Computed values

bare Cu(100) surface, ordered monolayer of the alcohol C4H10O (R-OH → RO* + ½ H2, R = butyl), coverage 4.51 molecules nm⁻², 2 per surface cell by rev-vdW-DF2 (remark: not checked against measurements) → reaction energy per molecule (from the uncoated surface and the gas, negative if favourable) -0.70 eV, reaction energy per area (from the uncoated surface and the gas, negative if favourable) -3.1 eV/nm², work function of the uncoated surface 4.81 eV
bare Ta(110) surface, ordered monolayer of the phosphonic acid C11H23O3P (R-PO(OH)2 → RPO3H* + ½ H2, R = undec-10-enyl), coverage 3.72 molecules nm⁻², 2 per surface cell by rev-vdW-DF2 (remark: not checked against measurements) → reaction energy per molecule (from the uncoated surface and the gas, negative if favourable) -3.92 eV, reaction energy per area (from the uncoated surface and the gas, negative if favourable) -14.6 eV/nm², work function of the uncoated surface 5.02 eV
bare wurtzite ZnO(10-10), ordered monolayer of the amine C10H6F17N (R-NH2 → RNH2*, R = 1H,1H,2H,2H-perfluorodecyl), 2.98 molecules per nm², 1 per cell by optB88-vdW on rev-vdW-DF2 geometries (remark: not checked against measurements) → reaction energy per molecule (from the uncoated surface and the gas, negative if favourable) -2.71 eV
bare Ag(111) surface, ordered monolayer of the carboxylic acid C12H24O3 (R-COOH → RCOO* + ½ H2, R = 11-hydroxyundecyl), coverage 4.63 molecules nm⁻², 1 per surface cell by BEEF-vdW on rev-vdW-DF2 geometries (remark: not checked against measurements) → reaction energy per molecule (from the uncoated surface and the gas, negative if favourable) -0.72 eV, work function of the uncoated surface 4.65 eV
bare Rh(111), ordered monolayer of the carboxylic acid C5H10O2 (R-COOH → RCOO* + ½ H2, R = butyl), 5.36 molecules per nm², 1 per cell by r²SCAN+rVV10 on rev-vdW-DF2 geometries (remark: not checked against measurements) → reaction energy per molecule (from the uncoated surface and the gas, negative if favourable) -1.28 eV, work function of the uncoated surface 5.25 eV
bare Ir(111), ordered monolayer of the thiol C11H22S (R-SH → RS* + ½ H2, R = undec-10-enyl), 4.49 molecules per nm², 2 per cell by optB88-vdW on rev-vdW-DF2 geometries (remark: not checked against measurements; a thicker slab probably binds a little more strongly) → reaction energy per molecule (from the uncoated surface and the gas, negative if favourable) -2.83 eV
pristine (110) surface of rutile TiO2, ordered monolayer of the amine C12H27N (R-NH2 → RNH2*, R = dodecyl), coverage 3.49 molecules nm⁻², 2 per surface cell by rev-vdW-DF2 (remark: not checked against measurements; sensitive to the slab's thickness) → reaction energy per molecule (from the uncoated surface and the gas, negative if favourable) -2.09 eV, reaction energy per area (from the uncoated surface and the gas, negative if favourable) -7.3 eV/nm²
bare Au(111) surface, ordered monolayer of the alkyne C8H6 (R-C≡CH → RCC* + ½ H2, R = phenyl), coverage 3.92 molecules nm⁻², 2 per surface cell by BEEF-vdW on rev-vdW-DF2 geometries (remark: not checked against measurements; without the herringbone reconstruction) → reaction energy per molecule (from the uncoated surface and the gas, negative if favourable) 0.34 eV, work function of the uncoated surface 5.39 eV
clean GaN(10-10) surface, ordered monolayer of the carboxylic acid C5H10O2 (R-COOH → RCOO* + H*, R = butyl, H* on a surface anion), coverage 2.43 molecules nm⁻², 2 per surface cell by BEEF-vdW on rev-vdW-DF2 geometries (remark: not checked against measurements) → reaction energy per molecule (from the uncoated surface and the gas, negative if favourable) -3.41 eV
bare tetragonal SrTiO3(001), TiO2-ended, ordered monolayer of the alcohol C4H10O (R-OH → RO* + H*, R = butyl, H* on a surface anion), coverage 4.95 molecules nm⁻², 3 per surface cell by optB88-vdW on rev-vdW-DF2 geometries (remark: not checked against measurements; protons moved, so the layer isn't quite the equation's product) → reaction energy per molecule (from the uncoated surface and the gas, negative if favourable) -1.80 eV
clean β-Ga2O3(010) slab, ordered monolayer of the phosphonic acid C6H7O3P (R-PO(OH)2 → RPO3H* + H*, R = phenyl, H* on a surface anion), coverage 4.37 molecules nm⁻², 3 per surface cell by rev-vdW-DF2 (remark: not checked against measurements; the uncoated surface has a lower, rebuilt form; protons moved, so the layer isn't quite the equation's product) → reaction energy per molecule (from the uncoated surface and the gas, negative if favourable) -3.42 eV, reaction energy per area (from the uncoated surface and the gas, negative if favourable) -14.9 eV/nm²
clean RuAl(110) surface, ordered monolayer of the amine C10H6F17N (R-NH2 → RNH2*, R = 1H,1H,2H,2H-perfluorodecyl), coverage 2.28 molecules nm⁻², 2 per surface cell by BEEF-vdW on rev-vdW-DF2 geometries (remark: not checked against measurements; r2SCAN+rVV10's magnetism here may be an artefact) → reaction energy per molecule (from the uncoated surface and the gas, negative if favourable) -1.60 eV, work function of the uncoated surface 4.92 eV
bare (1-102)-oriented α-Al2O3 substrate, ordered monolayer of the amine C18H39N (R-NH2 → RNH2*, R = octadecyl), coverage 2.74 molecules nm⁻², 2 per surface cell by rev-vdW-DF2 (remark: not checked against measurements) → reaction energy per molecule (from the uncoated surface and the gas, negative if favourable) -3.11 eV, reaction energy per area (from the uncoated surface and the gas, negative if favourable) -8.5 eV/nm²
clean AlN(10-10) surface, ordered monolayer of the phosphonic acid C6H2F5O3P (R-PO(OH)2 → RPO3H* + H*, R = pentafluorophenyl, H* on a surface anion), coverage 4.32 molecules nm⁻², 2 per surface cell by BEEF-vdW on rev-vdW-DF2 geometries (remark: not checked against measurements; protons moved, so the layer isn't quite the equation's product; the molecules pull a cation off the surface, and may etch it) → reaction energy per molecule (from the uncoated surface and the gas, negative if favourable) -5.34 eV
bare Al(111) surface, ordered monolayer of the phosphonic acid C6H2F5O3P (R-PO(OH)2 → RPO3H* + ½ H2, R = pentafluorophenyl), coverage 3.63 molecules nm⁻², 2 per surface cell by r²SCAN+rVV10 on rev-vdW-DF2 geometries (remark: not checked against measurements; a thicker slab binds a little more weakly) → reaction energy per molecule (from the uncoated surface and the gas, negative if favourable) -2.87 eV
bare Ni(111) surface, ordered monolayer of the thiol C10H5F17S (R-SH → RS* + ½ H2, R = 1H,1H,2H,2H-perfluorodecyl), coverage 3.21 molecules nm⁻², 1 per surface cell by BEEF-vdW on rev-vdW-DF2 geometries (remark: not checked against measurements) → reaction energy per molecule (from the uncoated surface and the gas, negative if favourable) -2.12 eV, work function of the uncoated surface 5.28 eV
pristine (110) surface of rutile GeO2, ordered monolayer of the alcohol C18H38O (R-OH → RO* + H*, R = octadecyl, H* on a surface anion), coverage 2.8 molecules nm⁻², 1 per surface cell by optB88-vdW on rev-vdW-DF2 geometries (remark: not checked against measurements; sensitive to the slab's thickness) → reaction energy per molecule (from the uncoated surface and the gas, negative if favourable) -3.57 eV
bare Pt(111) surface, ordered monolayer of the alkyne C10H18 (R-C≡CH → RCC* + ½ H2, R = octyl), coverage 3.75 molecules nm⁻², 1 per surface cell by optB88-vdW on rev-vdW-DF2 geometries (remark: not checked against measurements) → reaction energy per molecule (from the uncoated surface and the gas, negative if favourable) -1.96 eV